Calculated properties

non-crystalline In–Ga–Zn oxide with [In]:[Ga]:[Zn] = 5:1:3, O atom (bonded to 2 In and 2 Zn; 2.96 Å from the defect) at interstitial H (charge -1; as a hydroxyl; nearest metals Zn at 2.6 Å, In at 2.8 Å, In at 2.9 Å, In at 3.1 Å and In at 3.1 Å) / DFT (r2SCAN) (remark: such values missed their lab check; a learned potential made the glass; metals trap two of the electrons, and in HSE06 such forms are almost never as stable as charge +1; includes a lasting rearrangement of the glass) / ¹⁷O quadrupolar coupling constant C_Q: 2.63 MHz / EFG tensor asymmetry: 0.40
amorphous InGaZnO4 with a low mass density of 4.75 g cm⁻³, O atom (bonded to 1 In, 1 Ga and 1 Zn at 1.84 to 2.05 Å) (the higher in coupling of 2 such), defect-free, melt-quenched sample 5 / r²SCAN with semicore states (remark: such values missed their lab check; a learned potential made the glass) / ¹⁷O quadrupolar coupling constant C_Q: 5.51 MHz
amorphous In-Ga-Zn oxide (In:Ga:Zn = 4:2:3), O atom (bonded to 4 In; 3.93 Å from the defect) at interstitial H (charge +1; as a hydroxyl; nearest metals Zn at 2.4 Å, Zn at 2.5 Å, Ga at 2.6 Å, In at 2.7 Å and In at 2.8 Å) / DFT (r2SCAN) (remark: such values missed their lab check; a learned potential made the glass; the sign means little, as η is near 1) / ¹⁷O quadrupolar coupling constant C_Q: -2.33 MHz / EFG tensor asymmetry: 0.91
amorphous In-Ga-Zn oxide (In:Ga:Zn = 3:1:1), O atom (bonded to 3 In at 2.08 to 2.28 Å), defect-free, quenched sample 2 / LAK on r²SCAN geometries (remark: such values missed their lab check; a learned potential made the glass) / ¹⁷O quadrupolar coupling constant C_Q: 3.95 MHz
amorphous form of Ga2O3, O atom (bonded to 3 Ga; 2.48 Å from the defect) at interstitial H (charge -1; as a hydroxyl; nearest metals Ga at 2.4 Å, Ga at 2.5 Å, Ga at 2.5 Å, Ga at 2.6 Å and Ga at 2.9 Å) / LAK on r²SCAN geometries (remark: such values missed their lab check; a learned potential made the glass; metals trap two of the electrons, and in HSE06 such forms are almost never as stable as charge +1; the sign means little, as η is near 1) / ¹⁷O quadrupolar coupling constant C_Q: -3.92 MHz
amorphous In-Ga-Zn oxide (In:Ga:Zn = 5:1:6), O atom (bonded to 2 In and 2 Zn at 1.96 to 2.12 Å), defect-free, quenched sample 3 / HSE06 on r²SCAN geometries (remark: such values missed their lab check; a learned potential made the glass) / ¹⁷O quadrupolar coupling constant C_Q: 3.46 MHz
amorphous Ga-Zn-O with Ga:Zn = 5:1, O atom (bonded to 3 Ga; 3.44 Å from the defect) at interstitial H (charge -1; as H on metal; nearest metals Ga at 1.7 Å, Ga at 2.0 Å, Ga at 2.2 Å, Ga at 2.7 Å and Ga at 2.9 Å) / DFT (r2SCAN) (remark: such values missed their lab check; a learned potential made the glass; usually not the lowest form at this charge; the sign means little, as η is near 1) / ¹⁷O quadrupolar coupling constant C_Q: 5.52 MHz / EFG tensor asymmetry: 0.95
amorphous In-Ga-O with In:Ga = 2:1, O atom (bonded to 3 Ga; 2.64 Å from the defect) at an O vacancy (charge +2; the missing O was bonded to 3 In and 1 Ga; nearest metals Ga at 2.1 Å, In at 2.2 Å, In at 2.6 Å, In at 2.6 Å and Ga at 3.3 Å) / DFT (r2SCAN) (remark: such values missed their lab check; a learned potential made the glass) / ¹⁷O quadrupolar coupling constant C_Q: 4.79 MHz / EFG tensor asymmetry: 0.51
non-crystalline In–Ga–Zn oxide with [In]:[Ga]:[Zn] = 2:2:1, O atom (bonded to 2 In and 1 Ga; to 2 In and 2 Ga without the defect; 3.89 Å from the defect) at interstitial H (charge +1; as a hydroxyl; nearest metals Zn at 2.4 Å, In at 2.6 Å, In at 2.7 Å, Zn at 2.8 Å and Ga at 2.9 Å) / DFT (r2SCAN) (remark: such values missed their lab check; a learned potential made the glass) / ¹⁷O quadrupolar coupling constant C_Q: 3.62 MHz / EFG tensor asymmetry: 0.82
amorphous In2O3, O atom (bonded to 4 In; 3.83 Å from the defect) at an O vacancy (charge +2; the missing O was bonded to 3 In; nearest metals In at 2.5 Å, In at 2.9 Å, In at 3.2 Å, In at 3.6 Å and In at 3.8 Å) / DFT (r2SCAN) (remark: such values missed their lab check; a learned potential made the glass; includes a lasting rearrangement of the glass; the sign means little, as η is near 1) / ¹⁷O quadrupolar coupling constant C_Q: -2.70 MHz / EFG tensor asymmetry: 0.98
non-crystalline In–Ga–Zn oxide with [In]:[Ga]:[Zn] = 3:2:1, O atom (bonded to 1 In and 2 Ga at 1.86 to 2.17 Å), defect-free, melt-quenched sample 1 / r²SCAN with semicore states (remark: such values missed their lab check; a learned potential made the glass) / ¹⁷O quadrupolar coupling constant C_Q: 5.16 MHz
non-crystalline In–Ga–Zn oxide with [In]:[Ga]:[Zn] = 4:1:1, O atom (bonded to 3 In and 1 Ga; 2.84 Å from the defect) at interstitial H (charge -1; as H on metal; nearest metals In at 1.7 Å, In at 2.1 Å, In at 3.1 Å, Ga at 3.2 Å and Ga at 3.4 Å) / HSE06 on r²SCAN geometries (remark: such values missed their lab check; a learned potential made the glass; usually not the lowest form at this charge) / ¹⁷O quadrupolar coupling constant C_Q: -2.64 MHz
amorphous In-Ga oxide (In:Ga = 3:1), O atom (bonded to 3 In and 1 Ga; 3.70 Å from the defect) at an O vacancy holding two H (charge 0; as two H on metals; the missing O was bonded to 1 In and 2 Ga; nearest metals Ga at 1.8 Å, In at 2.2 Å, Ga at 2.5 Å, Ga at 2.9 Å and Ga at 3.5 Å) / DFT (r2SCAN) (remark: such values missed their lab check; a learned potential made the glass) / ¹⁷O quadrupolar coupling constant C_Q: -2.54 MHz / EFG tensor asymmetry: 0.63
amorphous In-Zn-O with In:Zn = 1:3, O atom (bonded to 2 In and 2 Zn; 3.96 Å from the defect) at an O vacancy (charge 0; the missing O was bonded to 2 In and 2 Zn; nearest metals In at 1.7 Å, Zn at 2.3 Å, In at 2.5 Å, Zn at 2.6 Å and Zn at 3.1 Å) / HSE06 on r²SCAN geometries (remark: such values missed their lab check; a learned potential made the glass; it may ionize in a larger cell; includes a lasting rearrangement of the glass) / ¹⁷O quadrupolar coupling constant C_Q: -2.34 MHz
amorphous In-Ga-Zn oxide (In:Ga:Zn = 10:1:1), O atom (bonded to 4 In at 2.21 to 2.23 Å), defect-free, quenched sample 4 / HSE06 on r²SCAN geometries (remark: such values missed their lab check; a learned potential made the glass) / ¹⁷O quadrupolar coupling constant C_Q: 2.69 MHz
non-crystalline In–Ga–Zn oxide with [In]:[Ga]:[Zn] = 1:3:2, O atom (bonded to 1 In, 2 Ga and 1 Zn; 3.54 Å from the defect) at interstitial H (charge -1; as a hydroxyl; nearest metals Ga at 2.4 Å, Ga at 2.4 Å, In at 2.6 Å, In at 2.6 Å and Ga at 3.0 Å) / HSE06 on r²SCAN geometries (remark: such values missed their lab check; a learned potential made the glass; it may ionize in a larger cell; metals trap two of the electrons, and in HSE06 such forms are almost never as stable as charge +1; the sign means little, as η is near 1) / ¹⁷O quadrupolar coupling constant C_Q: 3.34 MHz